Simulation summary

A (201)-oriented surface of tetragonal BaB₂C₂ (No. 127) was studied in r2SCAN, where its surface energy per unit area equals 0.89 J/m^2. A (111)-oriented surface of triclinic W₄Te₁₁SeO₄₈ (No. 2) was studied in r2SCAN (remark: may be polar), where its surface energy per unit area equals 1.34 J/m^2. A (20-1)-oriented surface of monoclinic LuZrCo₂Si₂ (No. 11) was studied in r2SCAN, where its surface energy per unit area equals 2.01 J/m^2. Within r2SCAN, a (103)-oriented surface of tetragonal Ti₆Ru₃ZnAl₂ (No. 139) is found to have a surface energy per unit area of 1.91 J/m^2. Within r2SCAN+rVV10, a (310)-oriented surface of orthorhombic HgCd₂SeS₂ (No. 36) is found to have a surface energy per unit area of 0.42 J/m^2. A (212)-oriented surface of tetragonal OsInGa₂ (No. 136) was studied in r2SCAN+rVV10, where its surface energy per unit area equals 1.50 J/m^2. Within r2SCAN+rVV10, a (010)-oriented surface of monoclinic Ge₃₁MoAsTe₇Se₂₄ (No. 8) is found to have a surface energy per unit area of 0.49 J/m^2. A (0001)-oriented surface of trigonal Co₃GeSi₅ (No. 164) (nonmagnetic calculation) was studied in r2SCAN, where its surface energy per unit area equals 0.89 J/m^2. Within r2SCAN, the (10-11) surface of Ba24Rh(BO3)8P7 (P-3m1) (remark: may be polar) is found to have a surface energy per unit area of 0.90 J/m^2. Within r2SCAN, a (01-1)-oriented surface of triclinic Ag₂₃PbCdO₄(PO₄)₇ (No. 1) (remark: perhaps lowered by a distortion) is found to have a surface energy per unit area of 0.53 J/m^2. Within r2SCAN, a (001)-oriented surface of orthorhombic ThOs₂P₂ (No. 62) is found to have a surface energy per unit area of 1.72 J/m^2. Within r2SCAN, a (001)-oriented surface of orthorhombic Ba₃ZnO₄ (No. 26) is found to have a surface energy per unit area of 0.61 J/m^2. Within r2SCAN+U, a (10-12)-oriented surface of 2H delafossite CuCoO₂ (nonmagnetic calculation) is found to have a surface energy per unit area of 2.16 J/m^2. Within r2SCAN+U, the (01-12) surface of NiMnAl2O6 (R3) is found to have a surface energy per unit area of 1.63 J/m^2. Within r2SCAN, the (11-20) surface of LaSiBO5 (P31) is found to have a surface energy per unit area of 0.88 J/m^2. The (01-15) surface of Ti3Cr2Tc2 (R-3m) was studied in r2SCAN, where its surface energy per unit area equals 2.45 J/m^2.